Calculated properties

- Ge on Ga's site near the interface of Al2O3 on GaN(0001), 3.5 Å into the GaN from interface 1, the Ga face, (0001), of GaN against Al2O3: r2SCAN (remark: one site in one model; shallow levels aren't counted) stable charge across the gap of GaN 1 e
- an N dangling bond (backed by two Si) with added H near the interface of Si3N4 on the polar faces of GaN, 5.4 Å into the amorphous Si3N4 from interface 1, the Ga face, (0001), of GaN against Si3N4: r2SCAN (remark: one site in one model; shallow levels aren't counted; a lower structure may be missing; a form with H as a separate proton is probably lower) stable charge across the gap of GaN 0.00 e